First-principles data

Q: What does r2SCAN+rVV10 give for BaTeSe$_3$ in P2$_1$/c?
A: The formation energy per atom is -1.00 eV per atom.

Task: estimate the r2SCAN+rVV10 result for Cs2TlPaBr8 in P2/m.
Answer: formation energy per atom -1.56 eV per atom

Task: estimate the r²SCAN result for La3Ce2NpN6 in C2/m.
Answer: formation energy per atom -1.61 eV per atom

Q: What does r²SCAN give for intermetallic Ba$_3$Mg$_7$Ga$_4$ in C2/m?
A: The formation energy per atom is -0.26 eV per atom.

Task: estimate the r²SCAN result for Fe8As in I4/mmm.
Answer: formation energy per atom 0.05 eV per atom

Q: What does r2SCAN+rVV10 give for C$_{14}$H$_{12}$O$_8$Zn$_2$ in I4$_1$/a?
A: The formation energy per atom is -0.59 eV per atom.

Q: What does r2SCAN+rVV10 give for CsMgPS$_4$ in P2$_1$/m?
A: The formation energy per atom is -1.08 eV per atom.

Q: What does r²SCAN give for calcium zinc aluminum silicide (Ca$_2$Zn$_4$AlSi$_3$) in P$\bar{4}$m2?
A: The formation energy per atom is -0.34 eV per atom.